DFT results

compound & system & functional & theoretical smallest direct gap [eV] \\
\hline
cadmium chloride (CdCl2) & two-dimensional (2D) nanosheet, two monolayers in the same orientation, chlorine above chlorine & HSE06 hybrid DFT & 5.228 \\
WSeTe & two-dimensional (2D) nanosheet, two monolayers stacked with a 180° twist, tellurium over hollow sites & LDA (VWN) & 0.877 \\
In2SeS & sheet, two layers, turned 180°, Se over S & HSE06@PBE & 2.015 \\
PbSrPI & two-dimensional (2D) nanosheet & HSE06 hybrid DFT & 1.731 \\
Y2Te2Se & two-dimensional (2D) nanosheet, 2L, θ = 180°, Te atop Te & HSE06 hybrid DFT & 1.915 \\
GaInS2 & two-dimensional (2D) nanosheet, bilayer, one layer rotated by 180°, S directly above In & BLYP+D3 & 1.579 \\
thallium(I) oxide (Tl2O) & two-dimensional (2D) nanosheet & HSE06@PBE & 1.477 \\
GaInTe2 & two-dimensional (2D) nanosheet & HSEsol & 2.050 \\
tin disulfide (SnS2) & two-dimensional (2D) nanosheet, 2L, θ = 180°, S atop S & r2SCAN+D3(BJ) & 2.120 \\
GaInSTe & two-dimensional (2D) nanosheet, two monolayers in the same orientation, sulfur above gallium & DFT-LDA & 0.910 \\
BiSbTe3 & two-dimensional (2D) nanosheet, bilayer, one layer rotated by 180°, Te directly above Sb & DFT-LDA & 0.519 \\
Ge2SbBiSe5 & sheet, two layers, parallel, Se over Se & rev-vdW-DF2 & 0.614 \\
BiSnSbS4 & two-dimensional (2D) nanosheet & DFT (PBE) & 0.920 \\
germanium carbide (GeC) & two-dimensional (2D) nanosheet, parallel-stacked bilayer with C in the hollow position & HSE06 hybrid DFT & 2.448 \\
BiSbSe2Te & two-dimensional (2D) nanosheet, bilayer, one layer rotated by 180°, Se directly above Te & HSEsol & 1.004 \\
Hf2N2IBr & two-dimensional (2D) nanosheet, two monolayers in the same orientation, iodine above bromine & HSE06@PBE & 2.796 \\
gallium selenide (GaSe) & two-dimensional (2D) nanosheet, two monolayers in the same orientation, selenium above selenium & GLLB-SC & 2.785 \\